First-principles data

Crystal & Symmetry & Theory & Result & experiment \\
\hline
orthorhombic Zn2CdCu2Ca & No. 65 & r²SCAN & α_sol (flat surface) 23 %; plasmonic FOM (−Re ε/Im ε) at 555 nm 1.57; spectral reflectance at 555 nm 73 %; visible light transmittance of a film 10 nm thick 46 %; variation of reflectance R with polarisation at 555 nm 14 points; intermediate principal plasma energy normalized to the largest 0.86 & - \\
orthorhombic Na3K7Cl10 & No. 65 & r²SCAN & cell volume per atom 28.9 Å³ per atom & - \\
monoclinic WOBrCl & No. 12 & r²SCAN+rVV10 & minimum plasma energy over polarizations 0.48 eV; α_sol (flat surface) 61 %; plasmonic FOM (−Re ε/Im ε) at 633 nm 0.00; spectral reflectance at 633 nm 39 % & - \\
Cs4LuSc3O8 & P1 & G₀W₀@r²SCAN & min. Eg^dir (G0W0, r2SCAN start) 5.73 eV; energy difference between the lowest direct and fundamental quasiparticle gaps (G₀W₀, r²SCAN starting point) 0.00 eV & - \\
orthorhombic AlSbO4 & No. 65 & r²SCAN & me* 0.33 m_e & - \\
monoclinic Ti2LiNa3O6 & No. 12 & r²SCAN & net magnetic moment μ 0.00 Bohr magnetons per atom & - \\
tetragonal La2H5 & No. 123 & r²SCAN+rVV10, from the Fermi surface & mean intraband plasma frequency 2.51 eV & - \\
tetragonal AlTi2ScC & No. 123 & r²SCAN+rVV10 & cell volume per atom 15.5 Å³ per atom & - \\
cubic InNi2Lu & No. 225 & a learned potential, quasi-harmonic to first order, on a structure that the potential relaxed and DFT didn't & thermal expansion coefficient along the c axis at 300 K from a machine-learned potential 13.6 ×10⁻⁶ K⁻¹ & - \\
SnP2S7 & C2 & r²SCAN+rVV10 & enthalpy of formation -0.30 eV/atom & - \\
tetragonal Mg4BaGe3 & No. 123 & r²SCAN, from the Fermi surface & mean intraband plasma frequency 1.06 eV & - \\
rhombohedral AgSbP2Se6 & No. 146 & r²SCAN+rVV10 & calculated density 5.03 g/cm3; energy relative to the most stable decomposition products -12 meV atom⁻¹; E_coh 3.11 eV/atom & - \\
Mg3Pd3GeSb2 & Imm2 & GGA-PBEsol & calculated density 6.62 g/cm3; DOS(EF) 0.41 per eV per atom & - \\
trigonal SnCu2BaS4 & No. 152 & r²SCAN & calculated density 4.58 g/cm3; energy relative to the most stable decomposition products -14 meV atom⁻¹; E_coh 4.08 eV/atom & SnCu2BaS4 (trigonal, P31): density = 4.574 g/cm³ (single crystal, calculated from X-ray cell) \\
tetragonal SnZrTh & No. 139 & GGA-PBE & cell volume per atom 27.6 Å³ per atom & - \\
Be2VO3F3 & C2 & DFT-LDA & high-frequency relative permittivity 2.81; lowest Γ-point optical vibrational wavenumber 49 cm⁻¹; wavenumber of the highest vibrational mode at the Brillouin zone center with TO–LO splitting 1108 cm⁻¹ & - \\
orthorhombic SnCu2PbTe3 & No. 62 & a learned potential, harmonic, on a structure that the potential relaxed and DFT didn't & lowest Γ-point optical phonon frequency from a machine-learned potential (negative if imaginary) -47 cm⁻¹; highest Γ-point phonon frequency without LO-TO splitting (machine-learning potential) 221 cm⁻¹; minimum phonon frequency over cell-doubling q-points with a machine-learned interatomic potential (negative values denote imaginary frequencies) -47 cm⁻¹; wavenumber of the largest imaginary mode from a machine-learned force field (written as negative, 0 if absent) -47 cm⁻¹; upper limit of the phonon spectrum predicted by an ML potential 221 cm⁻¹ & - \\
rhombohedral K2MgSe2O6 & No. 166 & r²SCAN & net magnetic moment μ 0.00 Bohr magnetons per atom & - \\
rhombohedral NaSH & No. 160 & r²SCAN+rVV10 & electron density-of-states effective mass 0.58 m_e; lightest principal electron mass 0.47 m_e; maximum directional electron effective mass 0.85 m_e; interband spacing to the next-higher band at the electron band edge 4.21 eV; hole density-of-states effective mass 5.16 m_e; hole effective mass in the lightest direction 1.11 m_e & - \\
brucite-type ZnO2H2 & - & r²SCAN+rVV10 & me* 0.36 m_e & - \\
trigonal TlCsO & No. 156 & r²SCAN+rVV10 & calculated band gap 1.70 eV & - \\
orthorhombic PtI2 & No. 62 & r²SCAN+D4, averaged at 300 K & avg. mh* 1.27 m_e & - \\
trigonal Cd2SCl2 & No. 156 & r²SCAN+D4 & enthalpy of formation -1.05 eV/atom & - \\
Cu3InSe4 & I-42m & GGA-PBEsol & net magnetic moment μ 0.00 Bohr magnetons per atom & - \\
Rh4AgIn24Sn4 & P4/m & r²SCAN & cell volume per atom 24.0 Å³ per atom & - \\
ZnGeN2 & I-42d & r²SCAN & calculated density 6.09 g/cm3; energy relative to the most stable decomposition products 6 meV atom⁻¹; E_coh 4.06 eV/atom & - \\
tetragonal In8IrY2 & No. 123 & r²SCAN & enthalpy of formation -0.50 eV/atom & - \\
monoclinic WSeBr4 & No. 4 & r²SCAN+rVV10 & net magnetic moment μ 0.00 Bohr magnetons per atom & - \\
monoclinic TiHfO4 & No. 13 & HSE & calculated band gap 4.94 eV & TiHfO4 (orthorhombic, Pbcn): optical gap = 3.42 eV (film, annealed, indirect allowed transition, XPS Hf:Ti 0.38:0.62, optical absorption) \\
monoclinic NbO4Cl & No. 4 & r²SCAN+rVV10 & lowest optic-mode frequency ω_opt,min 58 cm⁻¹; wavenumber of the highest vibrational mode at the Brillouin zone center with TO–LO splitting 933 cm⁻¹; total hyperbolic bandwidth 653 cm⁻¹; frequency of the softest polar mode 58 cm⁻¹ & - \\
monoclinic PdSeO3 & No. 12 & r²SCAN & high-frequency relative permittivity 5.04 & - \\
orthorhombic MgRb2GeCl6 & No. 26 & r²SCAN+rVV10 & net magnetic moment μ 0.00 Bohr magnetons per atom & - \\